| Crystal | Space group | System | Functional | Remark | (-3/-1) defect level above the top of the valence band [eV] | (-3/-1) defect level below the bottom of the conduction band [eV] |
|---|---|---|---|---|---|---|
| Pb2ZrTiO6 | R3m | interstitial As | r2SCAN with HSE06 band edges | a lower state may be missing; the guest may have taken a host atom's site; the host's gap is unsure | 2.70 | 1.18 |